compound, space group, case, theory, remark, result
Hf₂S₃ (hafnium sulfide), C2/m, -, DFT (PBEsol), -, density of states within about 0.2 eV of the Fermi level 0.392 states/eV per atom
WGe₂ (tungsten digermanide), P6₂22, -, WC, -, density of states within about 0.2 eV of the Fermi level 0.306 states/eV per atom
In2Se, C2/m, +2.4% biaxial strain in the (100) plane, mTASK, -, density of states within about 0.2 eV of the Fermi level 0.061 states/eV per atom
Cr₇Ge (chromium germanide), Pm3̄, -, HISS, -, density of states within about 0.2 eV of the Fermi level 0.460 states/eV per atom
SrPtGa₂Si (strontium platinum gallium silicide), I4mm, external pressure of 2.5 GPa, HLE17, -, density of states within about 0.2 eV of the Fermi level 0.368 states/eV per atom
Ti3PtB4, Pmmm, -, DFT (PBEsol), -, density of states within about 0.2 eV of the Fermi level 0.317 states/eV per atom
anti-rutile dititanium nitride, -, biaxially strained by -1.2% in the (100) plane, SG4, -, "density of states within about 0.2 eV of the Fermi level 0.469 states/eV per atom; energy relative to the unstrained cell 3.840 meV/atom; mean in-plane stress, positive in tension -4.068 GPa"
intermetallic HfPdBi, P6̄2m, -, DFT (r2SCAN), -, density of states within about 0.2 eV of the Fermi level 0.736 states/eV per atom
Y₂BiO₂ (yttrium bismuth oxide), I4/mmm, +1.2% axial strain in the [100] direction, DFT (r2SCAN), -, "density of states within about 0.2 eV of the Fermi level 0.120 states/eV per atom; energy relative to the unstrained cell 0.625 meV/atom; uniaxial stress, positive in tension 0.737 GPa"
intermetallic Pt₂ZnIn₂, P3̄m1, external pressure of 8 GPa, r2SCAN+SOC, -, density of states within about 0.2 eV of the Fermi level 0.271 states/eV per atom
CsBe4Sb3, P4/mmm, -, LDA (VWN), -, density of states within about 0.2 eV of the Fermi level 0.048 states/eV per atom
Cu2SnTe3, Imm2, +0.5% biaxial strain in the (010) plane, TM, -, density of states within about 0.2 eV of the Fermi level 0.116 states/eV per atom
intermetallic CaAuAg₃, I4mm, -, HSE12+SOC, -, density of states within about 0.2 eV of the Fermi level 0.298 states/eV per atom
intermetallic Ti₂Nb₅, C2/m, constrained to the Ti₂Mo₅ lattice, DFT (r2SCAN), -, density of states within about 0.2 eV of the Fermi level 1.437 states/eV per atom
intermetallic Mg₅Pd₄Pt, P4/mmm, applied [100]–[001] shear of +3.38%, N12-SX, doubtful, density of states within about 0.2 eV of the Fermi level 0.209 states/eV per atom
intermetallic CoAu₆In₂, C2/m, -, OFR2, -, density of states within about 0.2 eV of the Fermi level 0.331 states/eV per atom; spin polarisation near the Fermi level -12.05 %; largest spin moment on one atom 1.808 μB